Calculated properties

According to r²SCAN, hexagonal GaZrCo₂ (P6₃/mmc) has a mean Bader basin volume V_Bader of Co of 14.9 Å^3, a mean Bader basin volume V_Bader of Zr of 13.6 Å^3 and a mean Bader basin volume V_Bader of Ga of 15.6 Å^3.

At the r²SCAN level, orthorhombic FeEuOSe (Cmc2₁) shows a VB1–VB2 splitting in the spin channel of the VBM of 0.00 eV.

At the r²SCAN level, ScPdB4 (Pbam) shows an enthalpy of formation of -0.44 eV/atom.

According to r²SCAN, Mn2Pd9Te (P4/mmm) has a per-atom electron population of the occupied Mn(3d) states of 5.4, a band center ε_3d − E_F of occupied Mn states of -2.95 eV, a per-atom electron population of the occupied Pd(4d) states of 9.4, a band center ε_4d − E_F of occupied Pd states of -2.71 eV, a per-atom electron population of the occupied Te(5s) states of 1.8 and a band center ε_5s − E_F of occupied Te states of -12.37 eV.